Calculated properties

Formula & Case & Method & Remark & Result \\
\hline
thermal ALD of Ni on Ni(111) from Ni(tmeda)Cl2, then HCHO & doses: 10 Pa for 2 s then 100 Pa for 10 s, with 5 s purges, tmeda: tetramethylethylenediamine & a mean-field microkinetic model on optB88-vdW//rev-vdW-DF2 (worse than guessing on published processes) & this model missed its lab check; the model has no sink for the precursor's carbon, so any that stays limits growth & lowest temperature of the ALD window (scanned from 50 to 400 °C) 225 °C \\
thermal ALD of Ir on Ir(100) from Ir(C2H4)2(acac), then H2 & doses: 10 Pa for 2 s then 100 Pa for 10 s, with 5 s purges, acac: acetylacetonate & a mean-field microkinetic model on r²SCAN+rVV10//rev-vdW-DF2 (worse than guessing on published processes) & this model missed its lab check; depends on steps whose barriers are unknown; the precursor already loosens a ligand as it lands; the model has no sink for the precursor's carbon, so any that stays limits growth & lowest temperature of the ALD window (scanned from 50 to 400 °C) 200 °C \\
thermal AB-cycle ALD of CoSi2 (A = Co2(CO)8, B = SiH4) on Co/Si-terminated CoSi2(110) & doses: 10 Pa for 2 s then 100 Pa for 10 s, with 5 s purges & a mean-field microkinetic model on RPBE//rev-vdW-DF2 (worse than guessing on published processes) & this model missed its lab check; growth from the precursor alone may be false; the model has no sink for the precursor's carbon, so any that stays limits growth; the window has gaps; a dose's limit may be the assumed depth at some temperatures & lowest temperature of the ALD window (scanned from 50 to 400 °C) 75 °C \\
Co(acac)2/purge/O2/purge/CH3OH/purge recipe for thermal ALD of Co on Co(0001) & doses: 10 Pa for 2 s then 100 Pa for 10 s then 100 Pa for 10 s, with 5 s purges, acac: acetylacetonate & a mean-field microkinetic model on optB88-vdW//rev-vdW-DF2 (worse than guessing on published processes) & this model missed its lab check; the model has no sink for the precursor's carbon, so any that stays limits growth; saturation is unsure, as dense layers rebuild the surface & lowest temperature of the ALD window (scanned from 50 to 400 °C) 150 °C \\
Rh-on-Rh(100) thermal ALD, MeCpRh(CHD) pulse then O2 pulse & doses: 10 Pa for 2 s then 100 Pa for 10 s, with 5 s purges, chd: 1,3-cyclohexadiene & a mean-field microkinetic model on optB88-vdW//rev-vdW-DF2 (worse than guessing on published processes) & this model missed its lab check; the model has no sink for the precursor's carbon, so any that stays limits growth; saturation is unsure, as dense layers rebuild the surface & lowest temperature of the ALD window (scanned from 50 to 400 °C) 200 °C \\
thermal MoSi2 ALD on Si-terminated hexagonal MoSi2(10-11) using a MoI4/Si2H6 pulse sequence & doses: 10 Pa for 2 s then 100 Pa for 10 s, with 5 s purges & a mean-field microkinetic model on rev-vdW-DF2 (worse than guessing on published processes) & this model missed its lab check; growth from the precursor alone may be false; whether it grows is reversed if a metal atom can join or leave the film with one halogen; saturation is unsure, as dense layers rebuild the surface; rests on which adsorbates are assumed to crowd each other; the precursor may go on decomposing, so the real window may end far lower; the film may be impure; a dose's limit may be the assumed depth at some temperatures & lowest temperature of the ALD window (scanned from 50 to 400 °C) 175 °C; highest temperature of the ALD window (scanned from 50 to 400 °C) 175 °C \\
thermal-mode ALD W on W(110) (precursor: WOCl4, co-reactant: Si2H6) & doses: 10 Pa for 2 s then 100 Pa for 10 s, with 5 s purges & a mean-field microkinetic model on optB88-vdW//rev-vdW-DF2 (worse than guessing on published processes) & this model missed its lab check; some by-products' volatility is assumed; the window has gaps & lowest temperature of the ALD window (scanned from 50 to 400 °C) 125 °C; highest temperature of the ALD window (scanned from 50 to 400 °C) 400 °C \\